optB88-vdW//rev-vdW-DF2 predicts that the elementary step CHCCC* + * → CCCC* + H* on Ru(10-15) (remark: not checked against measurements) has a surface reaction energy ΔE, each adsorbate in its own cell of -0.07 eV.